DFT results

## a free-standing (011) film of 8 cation layers cut from polar orthorhombic (Pca21) ZrO2, polar axis c, with 1 × (OH⁻ added on the positive face and H⁺ added on the negative face) per 38 Å² cell
PBEsol on r2SCAN+rVV10 geometries results
remark: not checked against measurements; sensitive to the arrangement of H
difference in vacuum energy level, positively poled face minus negatively poled face: 0.99 eV

## a free-standing (101) film of 8 cation layers cut from polar orthorhombic (Pca21) Hf0.5Zr0.5O2, polar axis c, Hf and Zr in alternate planes, with 1 × (OH⁻ added on the positive face and H⁺ added on the negative face) per 37 Å² cell
HSE06 on r2SCAN+rVV10 geometries results
remark: not checked against measurements; sensitive to the arrangement of H
difference in vacuum energy level, positively poled face minus negatively poled face: 0.23 eV
ΔIP vs. bare film (bulk VBM reference, mean of both surfaces): -0.48 eV